Simulation summary

r²SCAN predicts that the 151Eu Mössbauer resonance in LiLaEuS₃ (#12) has a δ(Eu) relative to EuF₃ of -11.7 mm/s, a nuclear quadrupole coupling constant of europium of -7.99 mm/s, an EFG V_zz (Eu) of -6.36 ×10²¹ V/m² and an EFG asymmetry parameter η at the Eu site of 0.77.
r²SCAN predicts that the 151Eu Mössbauer resonance in Rb₇EuFe₆O₂(PO₄)₈ (#2) has a δ(Eu) relative to EuF₃ of 1.1 mm/s.
r²SCAN+rVV10 gives the 151Eu Mössbauer spectrum of EuAuSb (P63/mmc) a δ(Eu) relative to EuF₃ of -11.6 mm/s, a nuclear quadrupole coupling constant of europium of 1.05 mm/s, an EFG V_zz (Eu) of 0.84 ×10²¹ V/m² and an EFG asymmetry parameter η at the Eu site of 0.00.
r²SCAN predicts that the 151Eu Mössbauer spectrum of EuAsO4 (I41/amd) has a δ(Eu) relative to EuF₃ of 1.8 mm/s.
r²SCAN predicts that the 151Eu Mössbauer spectrum of Eu2FeSbO6 (C2/m) has a δ(Eu) relative to EuF₃ of -8.2 mm/s.
r²SCAN predicts that the 151Eu Mössbauer resonance in SrEuSi (#62) has a δ(Eu) relative to EuF₃ of -7.3 mm/s, a nuclear quadrupole coupling constant of europium of 6.78 mm/s, an EFG V_zz (Eu) of 5.39 ×10²¹ V/m² and an EFG asymmetry parameter η at the Eu site of 0.27.
r²SCAN predicts that the 151Eu Mössbauer resonance in Eu₂CmTaO₆ (#14) has a δ(Eu) relative to EuF₃ of -12.0 mm/s, a nuclear quadrupole coupling constant of europium of -14.60 mm/s, an EFG V_zz (Eu) of -11.6 ×10²¹ V/m² and an EFG asymmetry parameter η at the Eu site of 0.46.
r²SCAN predicts that the 151Eu Mössbauer resonance in La₂EuSi₂ (#127) has a δ(Eu) relative to EuF₃ of -5.4 mm/s, a nuclear quadrupole coupling constant of europium of 13.34 mm/s, an EFG V_zz (Eu) of 10.6 ×10²¹ V/m² and an EFG asymmetry parameter η at the Eu site of 0.00.
r²SCAN gives the 151Eu Mössbauer spectrum of EuVO4 (I41/amd) a δ(Eu) relative to EuF₃ of 1.6 mm/s.
r²SCAN gives the 151Eu Mössbauer resonance in EuCd₂P₂ (#164) a δ(Eu) relative to EuF₃ of -11.3 mm/s, a nuclear quadrupole coupling constant of europium of 2.15 mm/s, an EFG V_zz (Eu) of 1.71 ×10²¹ V/m² and an EFG asymmetry parameter η at the Eu site of 0.00.
r²SCAN gives the 151Eu Mössbauer spectrum of TlEu(CO3)2 (C2/c) a δ(Eu) relative to EuF₃ of -0.3 mm/s.
r²SCAN gives the 151Eu Mössbauer spectrum of TlEuW2O8 (C2/c) a δ(Eu) relative to EuF₃ of 1.8 mm/s.